First-principles data

| formula | case | functional | remark | result |
|---|---|---|---|---|
| bare Ru(0001) slab | reaction HfCl4 → HfCl3* + Cl* at a full inhibitor layer of ethanethiol (bound by EtSH → C2H5S* + ½ H2; 6.3 per nm²), 1.57 nm² cell | r²SCAN+rVV10 | not checked against measurements; a higher saddle may lie on the way; from a constrained structure, not a true saddle; the inhibitors move aside, over an unknown barrier | ΔETS (vs. separated reactants) 2.59 eV; surface reaction barrier starting from the adsorbed state 3.01 eV; TS energy on the inhibited surface relative to that on the uninhibited surface, each at its best site 5.41 eV |
| amorphous Si3N4 with 4.3 NH2 and 4.3 NH per nm² | reaction [C2H3O2]* + Ru(dmbd)(CO)3 → [C2H3O2]Ru(dmbd)(CO)2* + CO (Ru(dmbd)(CO)3 = tricarbonyl(2,3-dimethylbutadiene)ruthenium) at a full inhibitor layer of acetic acid (bound by AcOH + NH2* → C2H3O2* + NH3; 4.3 per nm²), 1.16 nm² cell | rev-vdW-DF2//r²SCAN+rVV10 | not checked against measurements; from a constrained structure, not a true saddle; its edge-sharing tetrahedra may be unusually reactive; one patch of a glass that a learned potential made; the slab has a lower form; the true top may be higher | ΔETS (vs. separated reactants) 1.44 eV; surface reaction barrier starting from the adsorbed state 2.05 eV |
| gaseous HfF4(py) | name: tetrafluoro(pyridine)hafnium | PBE0-D3(BJ)//ωB97X-D3(BJ) | not checked against measurements | vertical ionisation energy (VIE) 10.61 eV; adiabatic ionisation potential (AIP) for forming the cation as weakly bound fragments 9.79 eV; electron affinity at the fixed neutral geometry 0.51 eV; AEA 1.10 eV; first VDE of the corresponding monoanion 1.75 eV |
| gaseous SeF | name: selenium monofluoride | binary-encounter-Bethe (BEB) theory on Hartree-Fock orbitals with an ωB97M-V threshold | not checked against measurements | total electron impact ionisation cross-section at 70 eV 4.60 Å²; total electron impact ionisation cross-section at 100 eV 4.52 Å²; total electron impact ionisation cross-section at 200 eV 3.67 Å²; total electron impact ionisation cross-section at 500 eV 2.21 Å²; total electron impact ionisation cross-section at 1000 eV 1.35 Å² |